reaction Al(Me-amd)* → Al* + Me-amd* on Ru(10-15), Me-amd: N,N'-dimethylacetamidinate by optB88-vdW//rev-vdW-DF2 (remark: the same calculation in rev-vdW-DF2 missed its lab check) => activation energy from the adsorbed reactant 0.30 eV
vacancy of O at the head-to-tail 90° domain wall on (011) in polar orthorhombic (Pca21) HfO2, a twin that exchanges b and c, by the operation (a,c,b), charge 0, defect at (0.25, 0.75, 0.75) of the non-polar parent's cell, 3-fold O site, one defect per 74 Å² of wall, wall moving with oxygen staying in its cation tetrahedron by LDA on r²SCAN+rVV10 geometries (remark: not checked against measurements) => energy barrier for moving the defect-free domain wall over the same wall area 0.088 eV
diamond cubic Si (space group Fd-3m), S on Si's site, charge +2 by HSE06 (remark: from a small supercell, whose images affect the defect strongly) => S–Si distance to the 4 nearest Si neighbors 2.42 Å, radial force constant k_r between S and each of its 4 nearest Si neighbours 1.7 eV/Å²
bixbyite In₂O₃ (space group Ia3̄), pair made of a substitutional N impurity at the O site and the H interstitial, charge +1, spin 1/2, about C1 symmetry, nucleus: In with 5 O at 2.14 to 2.32 Å and 1 N at 2.15 Å, 2.15 Å from the atom with the most spin by PBEsol on HSE06 geometries (remark: this charge is never the stable one; the sign means little, as η is near 1) => C_Q(¹¹⁵In) -210 MHz
theta-Al₂O₃, pair made of an Al vacancy and an O vacancy, charge +1, spin 1, on the Al site with 4 O at a mean 1.77 Å and the O site with 3 Al at a mean 1.83 Å, about C1 symmetry, nucleus: O with 4 Al at 1.80 to 2.03 Å, 2.63 Å from the atom with the most spin by PBEsol on HSE06 geometries => isotropic hyperfine interaction with the oxygen-17 nucleus -2.30 MHz, anisotropic part b of the ¹⁷O hyperfine interaction (A∥ = a_iso + 2b) -3.72 MHz, oxygen-17 quadrupole coupling constant (QCC) -0.84 MHz, Voronoi atomic spin population ρ 0.043 electrons
[Co(OH)₂(H₂O)₄] species in an aqueous medium, six-coordinate octahedral, total spin 3/2 by ωB97M-V/SMD//B3LYP-D4 with 12 explicit outer waters => mean net charge of the outer water shell from IAO population analysis -0.15 e
fluorinated β-Ga2O3(010), with 11.6 F per nm², reaction Ga* + 3 F* + Hacnac(g) → Ga vacancy + GaF2(acnac)(g) + HF(g) (acnac = 4-iminopent-2-en-2-olate) at a top Ga atom (originally bonded to 3 F and 2 O), 1.37 nm² cell by ωB97M-V//r²SCAN+rVV10 (remark: r2SCAN+rVV10 missed its lab check on which materials etch; the surface is metastable, as it has a lower form) => ΔE_rxn per atom removed (overall reaction) 3.75 eV
loss of one Cl atom from adsorbed AlH(CH₃)Cl to the Al/Rh-terminated RhAl(110) surface, leaving AlH(CH₃)* and Cl* by optB88-vdW//rev-vdW-DF2 (remark: the same calculation in rev-vdW-DF2 missed its lab check) => activation energy from the adsorbed reactant 0.15 eV, transition-state energy relative to the gas-phase reactant -2.43 eV
clean Ru(0001) compared with amorphous Ta₂O₅ with an OH density of 4.7 nm⁻², initial uptake of bis(ethylcyclopentadienyl)ruthenium after the inhibitor 3-hexyne (100 Pa; a full layer wherever it stays), precursor pressure at the surface 10 Pa by transition-state theory on r²SCAN+rVV10 (no better than guessing on published processes) (remark: this method missed its lab check on sticking probabilities; first steps on ideal surfaces, not a film's selectivity; one patch of a glass that a learned potential made; the limits are for a further step that takes 1 s or no time; the slab has a lower form; this approach missed its lab check on selectivity; uptake on Ru(0001) is rough) => lower limit of log10 r_uptake(Ru(0001)) − log10 r_uptake(Ta₂O₅) at 150 °C -16.7, upper bound on log10 of the uptake-rate ratio, Ru(0001) to Ta₂O₅, at 150 °C -6.4
(213̄2) TB in h.c.p. Ti by GGA-PBEsol (remark: the same calculation in r2SCAN missed its lab check; may depend on the cell's size) => grain boundary energy 0.729 J/m²
Ge3≡Ge• dangling bond near the GeO₂/Ge(001) interface, model 2, 0.0 angstroms inside the germanium from interface 2 by HSE06 (remark: one site in one model; this method failed its lab check on Si and SiC) => (0/-1) charge transition level above the Ge VBM 0.02 eV, E_c − E(0/-1), Ge 0.65 eV, E_t − E_v (0/-1), a-GeO₂ 3.37 eV, depth of the (0/-1) defect level below the conduction band edge of amorphous GeO₂ 1.82 eV
clean W(110), Mo(C6H6)2 adsorbed on a full inhibitor layer of (dimethylamino)trimethylsilane (bound by SiMe3(NMe2) → SiC5H14N* + ½ H2; 2.0 per nm²), 1.48 nm² periodic slab, gas held at 10 Pa by transition-state theory on optB88-vdW//r²SCAN+rVV10 (remark: not checked against measurements; a structure isn't fully relaxed; it binds more strongly between the inhibitors; rates may be too high at low temperature; the adsorbed precursor has a lower state, perhaps behind a barrier; with estimated vibrations) => log₁₀ of the equilibrium fractional surface coverage of the undissociated molecule at 250 °C, reactions excluded -6.9
amorphous 3:1:1 indium-gallium-zinc oxide, 98 O atoms, no defects, quench #4 by r²SCAN (remark: such values missed their lab check; a learned potential made the glass) => mean absolute ¹⁷O NQCC (C_Q) over all O nuclei 3.34 MHz, mean absolute ¹⁷O C_Q of the 42 OM3 sites (M = metal) 4.41 MHz, mean absolute ¹⁷O C_Q of the 56 OM4 sites (M = metal) 2.53 MHz
amorphous InGaZnO₄ generated with a cooling rate of 270 K/ps, O atom (bonded to 1 In and 3 Zn; 3.31 Å from the defect) at an O vacancy (charge 0; the missing O was bonded to 2 In and 1 Ga; nearest metals Ga at 1.7 Å, In at 2.0 Å, In at 2.5 Å, Zn at 2.9 Å and In at 3.0 Å) by r²SCAN (remark: such values missed their lab check; a learned potential made the glass) => oxygen-17 quadrupolar coupling C_Q 1.92 MHz, quadrupolar asymmetry parameter η_Q 0.88
OH-terminated α-cristobalite SiO₂(101) with 4.9 single Si-OH groups per nm², band of the Si-O stretch of OH bonded to Si (mixed with the motion of the slab's own bonds; bend of OH bonded to Si; one mode per cell) at the reacting site before the step O-HfCl3* + H2S → O-HfCl2(SH)* + HCl (earlier: HfCl4 binds at O-H and loses Cl as HCl), cell area 1.6 nm² by r²SCAN+rVV10 => average length of the stretching bonds 1.619 Å, Cartesian harmonic force constant k coupling the two atoms along their bond 27.7 eV/Å², relative contribution of the named vibration to the band 47 %
Ru₂Al₃ (space group I4/mmm), randomly distributed substitutional Al on Ru sites, c = 6.0/100 per lattice site, or 15% relative to Ru sites only by r²SCAN on PBEsol geometries => Fermi-level DOS per atom 0.27 states/(eV atom)
intermediate formed when TaI₅ undergoes gas-phase ligand exchange with BH₃ to yield TaHI₄ and BH₂I, singlet, both breaking and forming bonds present by r²SCAN-D4//ωB97X-D3(BJ) (remark: not checked against measurements) => H − H(separated reactants) at 298 K -83.4 kJ/mol
CH₂OH* → HCHO* + H* on Mo(321) by RPBE//rev-vdW-DF2 (remark: not checked against measurements) => energy of reaction with all species adsorbed separately -1.05 eV
amorphous 4:2:3 indium-gallium-zinc oxide, O atom (bonded to 2 In and 2 Zn; 3.39 Å from the defect) at an O vacancy holding one H (charge +1; as H on metal; the missing O was bonded to 3 In and 1 Zn; nearest metals In at 1.9 Å, Zn at 2.0 Å, In at 2.5 Å, In at 3.1 Å and Zn at 3.5 Å) by r²SCAN (remark: such values missed their lab check; a learned potential made the glass) => oxygen-17 quadrupolar coupling C_Q -2.13 MHz, quadrupolar asymmetry parameter η_Q 0.37
gas-phase dissociation CuCp(NH3)⁺ → CuCp + NH3⁺ by ωB97M-V//ωB97X-D3(BJ) (remark: not checked against measurements) => energy of dissociation at 0 K 4.80 eV
wurtzite GaN with Nd on 8.33% of the cation sites, stress-free, one quasi-random Ga44Nd4N48 cell, single domain by r²SCAN+rVV10 (remark: not checked against measurements) => elastic stiffness constant C11 312 GPa, elastic stiffness constant C12 133 GPa, elastic stiffness constant C13 106 GPa, elastic stiffness constant C33 338 GPa, elastic stiffness constant C44 82 GPa
In replacing Ga at the 180° (213̄0) DW in wurtzite-phase GaN, IDB* domain wall, kink-to-kink distance 2½ cells, step carried by the kinks already present, charge state q = 0, planar defect density of 1 per 87 Å² of wall by LDA on r²SCAN+rVV10 geometries (remark: not checked against measurements) => binding energy between defect and domain wall, E_b > 0 for attraction 0.016 eV, absolute energy difference between the two domains 0.000 eV
amorphous indium gallium oxide with an atomic In:Ga ratio of 3:1, In atom (neighbours O at 2.11, 2.11, 2.17, 2.17 and 2.24 Å; nearest metal In at 3.09 Å; 2.2 Å from the defect) at an O vacancy (charge +1; the missing O was bonded to 4 In; nearest metals In at 2.0 Å, In at 2.2 Å, In at 2.3 Å, In at 3.0 Å and Ga at 3.2 Å) by LAK on r²SCAN geometries (remark: a learned potential made the glass; it may ionize in a larger cell; this form is never the stable one in HSE06) => s contribution to the local spin moment in the PAW sphere 0.012 electrons, p-orbital spin population in the atom's PAW sphere 0.007 electrons, local d spin magnetization in the PAW sphere 0.006 electrons
initially clean Cu(111) after adsorption of 4.6 Cl atoms per nm², 0.66 nm² surface cell by r²SCAN+rVV10 => pre-modification mean Bader charge of surface Cu that becomes bonded to 1 added Cl -0.03 e, final-state mean Bader charge of surface copper bonded to 1 added Cl 0.15 e, avg. Cu-Cu back bond length, surface before modification, intact bonds, surface Cu with 1 added Cl 2.513 Å, average length of the unbroken Cu–Cu back bonds after surface modification, for surface Cu atoms with 1 added Cl attached 2.520 Å
elementary step CCHCC* + * → CCHC* + C* on Ir(211) by RPBE//rev-vdW-DF2 => activation energy from the adsorbed reactant 1.48 eV
WSi₂ (space group I4/mmm), unsupported (110) film with a thickness of 0.91 nm, made, 4-layer slab by RPBE on rescaled r²SCAN geometries (remark: not checked against measurements) => energy per atom relative to the bulk crystal at 0 K 0.396 eV per atom, effective surface energy γ_eff at 0 K (excess energy per nominal area) 2.11 J/m²
amorphous gallium zinc oxide with an atomic Ga:Zn ratio of 1:2, interstitial H (charge 0; as H on metal; nearest metals Zn at 1.6 Å, Zn at 1.7 Å, Ga at 2.6 Å, Zn at 2.7 Å and Zn at 2.9 Å) by r²SCAN (remark: not checked against measurements; a learned potential made the glass; the structure isn't a minimum in HSE06; this form is never the stable one in HSE06) => overall ESR hyperfine broadening from In, Ga and H nuclei (standard deviation σ) 5.2 mT, residual In, Ga and H hyperfine-induced ESR width without the dominant nucleus (SD of the full spectrum about its centre) 1.1 mT, participation ratio (PR) of the spin density as a fraction of a roughly 160-atom cell 0.083
a free-standing (001) film of 6 cation layers cut from tetragonal (P42/nmc) ZrO2, indexed on a 3.6 × 3.6 × 5.2 Å cell, with 2 × (O replaced by NH) on each face per 26 Å² cell by r²SCAN+rVV10 (remark: not checked against measurements) => percentage change from bulk in the separation of cation layers 1 and 2 (labelled from the surface inwards, mean of upper and lower faces) -3.7 %, percentage change from bulk in the separation of cation layers 2 and 3 (labelled from the surface inwards, mean of upper and lower faces) 0.2 %, percentage change from bulk in the separation of cation layers 3 and 4 (labelled from the surface inwards, mean of upper and lower faces) 0.1 %
gas-phase dissociative ionization e⁻ + Ge(OH)(OtBu) → Ge(OtBu) + OH⁺ + 2 e⁻ by B2GP-PLYP-D3(BJ)//ωB97X-D3(BJ) (remark: not checked against measurements) => reaction threshold energy from thermochemistry at 0 K 17.44 eV
amorphous indium gallium oxide with an atomic In:Ga ratio of 1:2, O atom (bonded to 1 In and 2 Ga; 2.91 Å from the defect) at an O vacancy holding two H (charge +2; as one H on metal and a hydroxyl; the missing O was bonded to 4 Ga; nearest metals Ga at 1.8 Å, Ga at 2.0 Å, Ga at 2.2 Å, Ga at 2.2 Å and Ga at 3.3 Å) by r²SCAN (remark: not checked against measurements; a learned potential made the glass; without the cell's charged background, about 0.2 eV higher per unit of positive charge; with the core hole its sign may differ) => initial-state O 1s core-level binding energy shift relative to the O average in the defect-free film -0.32 eV, initial-state oxygen 1s core-electron binding energy minus that of the same atom without the defect -0.14 eV
oxygen vacancy with 2 incorporated hydrogen atoms near the interface of amorphous HfO₂ on amorphous In₃GaZn₂O₈, a-HfO₂ side of interface 2, d = 0.0 Å by r²SCAN (remark: one site in one model; includes a wider rearrangement of the stack; a lower structure may be missing; the passivant doesn't stay bonded at the defect; a nearby site is lower; a lower state of another sort isn't counted; not checked against measurements) => −ΔE for the capture of 2 free H atoms, E_F at the VBM of a-In₃GaZn₂O₈ 8.01 eV, E_b relative to 2 free H atoms (positive if bound), E_F at midgap of a-In₃GaZn₂O₈ 6.83 eV, energy released on binding 2 free H atoms, for E_F = E_CBM of amorphous In₃GaZn₂O₈ 5.65 eV
β-Ga2O3 (C2/m) with In on 4.17% of the Ga sites (1.6×10²¹ cm⁻³), periodic array of neutral dopants, site beside 6 O, at the undoped r2SCAN lattice, site symmetry m, no spin-orbit coupling by HSE06 on r²SCAN geometries (remark: not checked against measurements) => dopant-induced VB edge shift (host-core reference) -0.011 eV, spectral weight P_Km(k) of the valence band edge state 97 %, projection of the VBM state onto In 0.5 %, ΔE_C on doping (host-core aligned) 0.012 eV, CBM spectral weight 99 %, In character at the bottom of the conduction band 3.2 %